Calculated properties

| Crystal | Space group | Case | Method | Calculated direct band gap [eV] |
|---|---|---|---|---|
| KAlSiO4 | I-4 | -1.5% biaxial strain in the (001) plane | mBEEF | 5.484 |